Pt5GaAs in P4/mmm, neutral Pt-on-As antisite, 28-atom cell, from the pure elements / PET-OMAD-S (machine-learned potential) / defect formation energy: 1.8 eV
Ru5Ni3 in P3m1, Cu substituting for Ru (site 2 of 5), 5% Cu / GGA-PBEsol (remark: doubtful) / net spin magnetization integrated over the cell: 1.469 μ_B
Ga4AlN3P2 in C2, (100) surface, 7.7 Å film / optB88-vdW (remark: doubtful: the cells may differ in a second way, such as a distortion that only some of them made, so their differences needn't come from the stated change) / calculated energy band gap: 0.7 eV
clinopyroxene CaZnGe2O6 in C2/c, (001) surface, 7.9 Å film / r²SCAN / calculated energy band gap: 3.4 eV